We ran HSE06 hybrid DFT on the (11-20) surface of SnGe2Se3 in P3m1, trigonal (film 6.0 angstroms in thickness) and found that its calculated band gap is 0.74 eV.
When In2PAs in P213, cubic is calculated with r2SCAN meta-GGA, the lattice parameter along the a axis is 7.350 Å, the calculated density is 5.614 g/cm^3, the mean nearest-neighbor separation is 2.570 Å and the closest atom–atom distance is 2.529 Å.